Calculated properties

r²SCAN+rVV10 run on triclinic KZn(HPO4)(H2PO4)·H2O (space group P-1, no. 2) finished: shear modulus G = 15 GPa, Young modulus = 39 GPa
r²SCAN+rVV10 run on hexagonal PtScSn (space group P-62c, no. 190) finished: shear modulus G = 63 GPa, Young modulus = 164 GPa
DFT-r2SCAN run on monoclinic BaMgO7Si2Sr (space group P21, no. 4) finished: shear modulus G = 46 GPa, Young modulus = 117 GPa
r²SCAN+D4 run on orthorhombic Te5Tm2 (space group Cmcm, no. 63) finished: shear modulus G = 25 GPa, Young modulus = 63 GPa
DFT-r2SCAN run on C15 Ir2La finished: shear modulus G = 68 GPa, Young modulus = 182 GPa
DFT-PBEsol run on monoclinic ordered Ba0.875Ca0.125O2 (space group Cm, no. 8) finished: shear modulus G = 35 GPa, Young modulus = 90 GPa
DFT-r2SCAN run on orthorhombic In4IrLa (space group Pmma, no. 51) finished: shear modulus G = 40 GPa, Young modulus = 104 GPa
r²SCAN+rVV10 run on tetragonal Cu2HgSe4Si (space group I-42m, no. 121) finished: shear modulus G = 25 GPa, Young modulus = 67 GPa
DFT-PBEsol run on L21 Au2InSc finished: shear modulus G = 28 GPa, Young modulus = 79 GPa
DFT-PBEsol run on hexagonal ScZr (space group P-6m2, no. 187) finished: shear modulus G = 40 GPa, Young modulus = 103 GPa
r²SCAN+rVV10 run on Ba3Sr4O7 (space group R-3m) finished: shear modulus G = 49 GPa, Young modulus = 124 GPa
r²SCAN+rVV10 run on tetragonal Fe5GdSi3 (space group P4/mmm, no. 123) finished: shear modulus G = 66 GPa, Young modulus = 171 GPa
DFT-r2SCAN run on tetragonal Pd5ScTe (space group P4/mmm, no. 123) finished: shear modulus G = 43 GPa, Young modulus = 116 GPa
r²SCAN+rVV10 run on monoclinic Ba2CaSb2 (space group P21/c, no. 14) finished: shear modulus G = 12 GPa, Young modulus = 31 GPa
r²SCAN+rVV10 run on monoclinic ordered BeTe0.6Se0.4 (space group C2, no. 5) finished: shear modulus G = 48 GPa, Young modulus = 116 GPa
DFT-r2SCAN run on Zr3TiAs4 (space group Pm-3m) finished: shear modulus G = 69 GPa, Young modulus = 173 GPa
DFT-r2SCAN run on Ca7Sn16ReO32 (space group Cm) finished: shear modulus G = 37 GPa, Young modulus = 96 GPa
r²SCAN+rVV10 run on K2BaBr6 (space group P-1) finished: shear modulus G = 8 GPa, Young modulus = 21 GPa
r²SCAN+U run on trigonal FeKMo2O8 (space group P-3m1, no. 164) finished: shear modulus G = 24 GPa, Young modulus = 60 GPa
r²SCAN+rVV10 run on tetragonal BiOBr (space group P4/nmm) finished: shear modulus G = 28 GPa, Young modulus = 68 GPa
DFT-r2SCAN run on YBi3Ru4O14 (space group R-3m) finished: shear modulus G = 90 GPa, Young modulus = 233 GPa
r²SCAN+rVV10 run on olivine-type I4Li2Zn finished: shear modulus G = 10 GPa, Young modulus = 26 GPa
r²SCAN+rVV10 run on tetragonal AsLu4S3 (space group I4/mmm, no. 139) finished: shear modulus G = 61 GPa, Young modulus = 153 GPa
DFT-r2SCAN run on tetragonal Ni6TiW (space group P4/mmm, no. 123) finished: shear modulus G = 81 GPa, Young modulus = 217 GPa